{"formula": "the gas-phase reaction CoF2 + SiH4 → CoHF + SiH3F", "xc": "ωB97M(2)//PBE0-D3(BJ)", "remark": "not checked against measurements", "reaction enthalpy at 298 K [kJ/mol]": -7.0}
{"formula": "gas-phase protolysis Mo(CH2CHCH2)Cp(CO)2 + CH3OH → Mo(CH2CHCH2)(CH3O)(CO)2 + CpH", "xc": "PW6B95-D3(BJ)//ωB97X-D3(BJ)", "remark": "the same calculation in ωB97M-V missed its lab check on transition metals' reaction enthalpies", "reaction enthalpy at 298 K [kJ/mol]": 152.5}
{"formula": "gas-phase reaction Ti(OEt)4 + H2O → Ti(OH)(OEt)3 + EtOH", "xc": "CCSD(T)//PBE0-D3(BJ)", "remark": "not checked against measurements", "reaction enthalpy at 298 K [kJ/mol]": 13.9}
{"formula": "the gas-phase silylation Cu(dmap)2 + SiH4 → Cu(SiH3)(dmap) + Hdmap", "case": "Hdmap: 1-dimethylamino-2-propanol, dmap: 1-dimethylamino-2-propoxide", "xc": "PW6B95-D3(BJ)//ωB97X-D3(BJ)", "remark": "not checked against measurements", "reaction enthalpy at 298 K [kJ/mol]": 107.4}
{"formula": "gas-phase reaction HfCl3(NEt2) → HfCl3(NHEt) + C2H4", "xc": "CCSD(T)//PBE0-D3(BJ)", "remark": "not checked against measurements", "reaction enthalpy at 298 K [kJ/mol]": 80.4}
{"formula": "gas-phase reaction SiH3(CH2tBu) → SiH2 + neopentane", "xc": "CCSD(T)//PBE0-D3(BJ)", "reaction enthalpy at 298 K [kJ/mol]": 213.9}
{"formula": "the gas-phase protolysis Ru(EtCp)(dmpd) + CH3OH → Ru(CH3O)(EtCp) + Hdmpd", "case": "Hdmpd: 2,4-dimethyl-1,3-pentadiene, dmpd: 2,4-dimethylpentadienyl", "xc": "PBE0-D3(BJ)//ωB97X-D3(BJ)", "remark": "the same calculation in ωB97M-V missed its lab check on transition metals' reaction enthalpies", "reaction enthalpy at 298 K [kJ/mol]": 176.1}
{"formula": "the gas-phase ligand exchange RuF5 + Zn(C2H5)2 → Ru(C2H5)F4 + Zn(C2H5)F", "xc": "r2SCAN-D4//ωB97X-D3(BJ)", "remark": "not checked against measurements", "reaction enthalpy at 298 K [kJ/mol]": -221.3}
{"formula": "gas-phase reaction cyclo[CH2CH2CH2CH2CHCH] → cyclo[CH2CH2CH2CHCHCH] + H", "xc": "ωB97M-V//PBE0-D3(BJ)", "remark": "not checked against measurements", "reaction enthalpy at 298 K [kJ/mol]": 348.7}
{"formula": "the gas-phase reaction SiI(CH3)3 → Si(CH2)(CH3)2 + HI", "xc": "r2SCAN+rVV10//PBE0-D3(BJ)", "remark": "not checked against measurements", "reaction enthalpy at 298 K [kJ/mol]": 314.0}
{"formula": "the gas-phase reaction Si(CH3)3(N(CH3)2) → Si(CH3)3(NCH3) + CH3", "xc": "PBE0-D3(BJ)", "reaction enthalpy at 298 K [kJ/mol]": 341.4, "reaction entropy at 298 K and 1 bar [J/(mol K)]": 186}
{"formula": "gas-phase reaction Si(OCH3)3(CH2CH2CH3) + cyclo[OSiH2OSiH2OSiH2] → Si(OCH3)2(CH2CH2CH3)(OSiH2OSiH2OSiH2OCH3)", "case": "second reactant: a molecular model of a siloxane ring of three Si; surface modeled: silica", "xc": "PW6B95-D3(BJ)//ωB97X-D3(BJ)", "remark": "not checked against measurements", "reaction enthalpy at 298 K [kJ/mol]": -56.4}
{"formula": "gas-phase reaction Al(CH3CH(CH2)CH3)2(Me-amd) → Al(CH3CH(CH2)CH3)(Me-amd) + CH3CH(CH2)CH3", "case": "Me-amd: N,N'-dimethylacetamidinate", "xc": "PBE0-D3(BJ)", "remark": "not checked against measurements", "reaction enthalpy at 298 K [kJ/mol]": 323.9, "reaction entropy at 298 K and 1 bar [J/(mol K)]": 206}
{"formula": "gas-phase reaction AsH2(NHtBu) → AsH + tBuNH2", "xc": "PBE0-D3(BJ)", "remark": "not checked against measurements", "reaction enthalpy at 298 K [kJ/mol]": 120.0, "reaction entropy at 298 K and 1 bar [J/(mol K)]": 151}
{"formula": "the gas-phase ligand exchange Cu(acac)2 + Zn(C2H5)2 → Cu(C2H5)(acac) + Zn(C2H5)(acac)", "case": "acac: acetylacetonate", "xc": "PW6B95-D3(BJ)//ωB97X-D3(BJ)", "remark": "not checked against measurements", "reaction enthalpy at 298 K [kJ/mol]": 13.4}
{"formula": "gas-phase reaction Hf(N(CH3)2)3Cp + SiH3NHSiH3 → Hf(N(SiH3)2)(N(CH3)2)3 + CpH", "case": "second reactant: a molecular model of an imide bridge; surface modeled: silicon nitride", "xc": "ωB97M-V//ωB97X-D3(BJ)", "remark": "not checked against measurements", "reaction enthalpy at 298 K [kJ/mol]": 51.9, "Gibbs energy of reaction at 100 °C and 1 bar [kJ/mol]": 50.9, "Gibbs energy of reaction at 200 °C and 1 bar [kJ/mol]": 50.9, "Gibbs energy of reaction at 300 °C and 1 bar [kJ/mol]": 51.0, "Gibbs energy of reaction at 400 °C and 1 bar [kJ/mol]": 51.1}